With r²SCAN, we obtain for orthorhombic Co2Ru2YLaB4 (space group C222) a longest distance from Co to its first shell of neighbours of 2.051 Å.
With LDA, we obtain for Mg4STe3 (space group Cm) (-1% biaxial strain in the (001) plane) a calculated band gap of 1.93 eV.